DFT results

compound & case & theory & remark & result \\
\hline
IrO + O⁻ channel of DEA to gaseous IrO$_{2}$ & - & CCSD(T)//ωB97X-D3(BJ) & not checked against measurements; some of this molecule's thresholds have a large triples correction; includes a large, rough spin-orbit shift; a ground state's spin is unsure & thermochemical reaction threshold ΔE(0 K) 4.34 eV \\
bare W(110) & inhibitor layer of butylsilane (bound by SiH3(nBu) → SiC4H11* + ½ H2), 1.48 nm² cell & optB88-vdW//r2SCAN+rVV10 & r2SCAN+rVV10 missed its lab check on layers' densities and losses; a denser layer of further products may form & mean reaction energy of the molecules added between 4 and 4.7 per nm² -1.80 eV \\